Q: What does optB88-vdW//rev-vdW-DF2 give for decomposition of adsorbed CCHCCCH(C)O to adsorbed CCHCC and adsorbed CCHO on the Ru(10-15) surface (remark: not checked against measurements)?
A: The surface reaction energy ΔE, each adsorbate in its own cell is -1.16 eV.